optB88-vdW//rev-vdW-DF2 run on reaction HfCp2Cl2* → HfCpCl2* + (Cp)* on Hf/N-terminated HfN(100) (remark: the same calculation in rev-vdW-DF2 missed its lab check; DFT didn't follow the whole path) finished: activation energy from the adsorbed reactant = 0.02 eV, apparent activation barrier, referenced to the gas-phase reactant = -1.97 eV
HSE06 run on cuprite (Cu2O), Cu vacancy, net spin 1 μB at charge 0 and 0 μB at charge -1, in a metastable form at charge 0 (remark: such energies were too low in their lab check) finished: vertical emission energy for radiative capture of an electron by the defect in charge state 0 = 1.61 eV, vertical optical ionization energy, electron to the conduction band, initial charge state -1 = 1.77 eV, Eem^vert (h⁺ capture, initial q = -1) = 0.27 eV, vertical optical transition energy for hole ionization at q = 0 = 0.42 eV
harmonic transition-state theory on RPBE//rev-vdW-DF2 run on the reaction Rh(C2H4)(Cp)* → Rh(C2H4)* + (Cp)* on Rh(111) (remark: an adsorbate's ring lies on the surface, and has nearly left its metal; DFT didn't follow the whole path) finished: base-10 logarithm of the forward reaction rate constant in s⁻¹ at 200 °C = 12.4, base-10 logarithm of the forward reaction rate constant in s⁻¹ at 300 °C = 12.5, base-10 logarithm of the forward reaction rate constant in s⁻¹ at 400 °C = 12.6
LAK on r2SCAN geometries run on amorphous In-Ga-Zn-O (In:Ga:Zn = 4:1:1), O atom (bonded to 3 In and 1 Ga; 3.97 Å from the defect) at an O vacancy (charge +2; the missing O was bonded to 4 In; nearest metals In at 2.0 Å, In at 2.3 Å, In at 2.5 Å, In at 2.6 Å and In at 3.1 Å) (remark: such values missed their lab check; a learned potential made the glass; includes a lasting rearrangement of the glass) finished: ¹⁷O NMR quadrupolar coupling parameter C_Q = 3.82 MHz